{"formula": "Ag2CuSn(1 0 0)", "sg": "No. 59", "case": "9.4 Å film", "xc": "PBE", "remark": "doubtful", "electronic DOS in a window of about ±0.2 eV centered on the Fermi energy [states/eV per atom]": 0.349}
{"formula": "VCoSi(1 0 0)", "sg": "No. 62", "case": "5.9 Å film", "xc": "PBEsol", "remark": "doubtful", "electronic DOS in a window of about ±0.2 eV centered on the Fermi energy [states/eV per atom]": 0.796}
{"formula": "MoReS4", "sg": "No. 59", "case": "2D form, 2 layers", "xc": "PBE+D3(BJ)", "electronic DOS in a window of about ±0.2 eV centered on the Fermi energy [states/eV per atom]": 0.455}
{"formula": "WMoSi4", "sg": "Cmmm", "case": "(010) surface, 11.7 Å film", "xc": "vdW-DF-cx", "electronic DOS in a window of about ±0.2 eV centered on the Fermi energy [states/eV per atom]": 0.392}
{"formula": "BeTa2", "sg": "I4/mcm", "case": "(101) surface, 3.8 Å film", "xc": "PBEsol", "electronic DOS in a window of about ±0.2 eV centered on the Fermi energy [states/eV per atom]": 1.045}
{"formula": "NbMoCr2N2", "sg": "No. 99", "xc": "PBE", "electronic DOS in a window of about ±0.2 eV centered on the Fermi energy [states/eV per atom]": 0.428, "VRH shear modulus G [GPa]": 148.9, "Hill Young's modulus EH [GPa]": 381.5, "C11 [GPa]": 521.0, "C12 [GPa]": 264.8, "C13 [GPa]": 136.4}
{"formula": "FePd(10-10)", "sg": "No. 166", "case": "6.3 Å film", "xc": "PBE", "electronic DOS in a window of about ±0.2 eV centered on the Fermi energy [states/eV per atom]": 0.846, "spin polarization ratio near the Fermi energy [%]": -63.17, "largest local magnetic moment (spin contribution) [Bohr magnetons]": 3.041}
{"formula": "Te", "sg": "Cmmm", "xc": "PBEsol", "electronic DOS in a window of about ±0.2 eV centered on the Fermi energy [states/eV per atom]": 0.547, "average electron speed at the Fermi level [10⁵ m/s]": 16.10}
{"formula": "rocksalt YS", "sg": "No. 225", "xc": "r2SCAN+rVV10", "electronic DOS in a window of about ±0.2 eV centered on the Fermi energy [states/eV per atom]": 0.445, "average electron speed at the Fermi level [10⁵ m/s]": 8.948}
{"formula": "CaNi2Ge2", "sg": "I4/mmm", "case": "(100) surface, 6.1 Å film", "xc": "PBEsol", "electronic DOS in a window of about ±0.2 eV centered on the Fermi energy [states/eV per atom]": 0.537}
{"formula": "ZrSi2", "sg": "Cmcm", "xc": "LDA", "electronic DOS in a window of about ±0.2 eV centered on the Fermi energy [states/eV per atom]": 0.223}
{"formula": "CrTaO4", "sg": "No. 65", "xc": "vdW-DF-C09", "electronic DOS in a window of about ±0.2 eV centered on the Fermi energy [states/eV per atom]": 0.127, "spin polarization ratio near the Fermi energy [%]": 97.37, "largest local magnetic moment (spin contribution) [Bohr magnetons]": 2.659}
{"formula": "B2 FeRh(1 1 0)", "sg": "No. 221", "case": "12.8 Å film", "xc": "PBEsol", "electronic DOS in a window of about ±0.2 eV centered on the Fermi energy [states/eV per atom]": 0.921, "spin polarization ratio near the Fermi energy [%]": -70.38, "largest local magnetic moment (spin contribution) [Bohr magnetons]": 3.242}
{"formula": "In2AlP3", "sg": "P-3m1", "case": "(10-10) surface, 9.9 Å film", "xc": "r2SCAN", "electronic DOS in a window of about ±0.2 eV centered on the Fermi energy [states/eV per atom]": 0.206}
{"formula": "MnFeNi2(1 1 0)", "sg": "No. 47", "case": "8.3 Å film", "xc": "PBE", "electronic DOS in a window of about ±0.2 eV centered on the Fermi energy [states/eV per atom]": 0.733, "spin polarization ratio near the Fermi energy [%]": -48.78, "largest local magnetic moment (spin contribution) [Bohr magnetons]": 3.741}
{"formula": "CrB-type CaSi", "sg": "No. 63", "xc": "PBE", "electronic DOS in a window of about ±0.2 eV centered on the Fermi energy [states/eV per atom]": 0.450}
{"formula": "rock-salt HfC", "sg": "Fm-3m", "case": "(110) surface, 6.5 Å film", "xc": "PBEsol", "electronic DOS in a window of about ±0.2 eV centered on the Fermi energy [states/eV per atom]": 0.281}
{"formula": "TaNbAsP", "sg": "No. 44", "xc": "r2SCAN", "electronic DOS in a window of about ±0.2 eV centered on the Fermi energy [states/eV per atom]": 0.133}
{"formula": "hcp Pb(10-10)", "sg": "No. 194", "case": "14.9 Å film", "xc": "r2SCAN", "electronic DOS in a window of about ±0.2 eV centered on the Fermi energy [states/eV per atom]": 0.455}
{"formula": "6R-CaSi2(11-20)", "sg": "No. 166", "case": "5.8 Å film", "xc": "r2SCAN", "electronic DOS in a window of about ±0.2 eV centered on the Fermi energy [states/eV per atom]": 0.424}
{"formula": "HfN", "sg": "P63/mmc", "xc": "PBEsol", "electronic DOS in a window of about ±0.2 eV centered on the Fermi energy [states/eV per atom]": 0.253}
{"formula": "B1 NbC(0 0 1)", "case": "11.1 Å film", "xc": "PBE", "electronic DOS in a window of about ±0.2 eV centered on the Fermi energy [states/eV per atom]": 0.361}
{"formula": "ZrTiGe2Si2", "sg": "C2", "case": "(100) surface, 4.4 Å film", "xc": "r2SCAN", "electronic DOS in a window of about ±0.2 eV centered on the Fermi energy [states/eV per atom]": 0.428}
{"formula": "ZrSb", "case": "thin (001)-oriented layer, about 8 Å thick", "xc": "PBEsol", "electronic DOS in a window of about ±0.2 eV centered on the Fermi energy [states/eV per atom]": 0.562}
{"formula": "IrCuAl2", "sg": "P63mc", "xc": "PBEsol", "electronic DOS in a window of about ±0.2 eV centered on the Fermi energy [states/eV per atom]": 0.405}
{"formula": "ZrTiSi2(0 1 0)", "sg": "No. 31", "case": "6.7 Å film", "xc": "PBE", "electronic DOS in a window of about ±0.2 eV centered on the Fermi energy [states/eV per atom]": 0.511}
{"formula": "CuZn", "sg": "R-3m", "case": "(11-20) surface, 7.9 Å film", "xc": "r2SCAN", "remark": "doubtful", "electronic DOS in a window of about ±0.2 eV centered on the Fermi energy [states/eV per atom]": 0.276}
{"formula": "WNb", "sg": "No. 65", "xc": "PBE", "electronic DOS in a window of about ±0.2 eV centered on the Fermi energy [states/eV per atom]": 0.660, "average electron speed at the Fermi level [10⁵ m/s]": 7.140}
{"formula": "SnP(1 1 0)", "sg": "No. 107", "case": "8.1 Å film", "xc": "PBEsol", "remark": "doubtful", "electronic DOS in a window of about ±0.2 eV centered on the Fermi energy [states/eV per atom]": 0.564}
{"formula": "CuAl5(1 0 0)", "sg": "No. 65", "case": "7.9 Å film", "xc": "PBE", "electronic DOS in a window of about ±0.2 eV centered on the Fermi energy [states/eV per atom]": 0.406}
{"formula": "L10 AuCu", "xc": "r2SCAN", "electronic DOS in a window of about ±0.2 eV centered on the Fermi energy [states/eV per atom]": 0.287, "average electron speed at the Fermi level [10⁵ m/s]": 11.62}
{"formula": "LaSbTe(1 0 0)", "sg": "No. 129", "case": "6.6 Å film", "xc": "PBEsol", "remark": "doubtful", "electronic DOS in a window of about ±0.2 eV centered on the Fermi energy [states/eV per atom]": 0.910}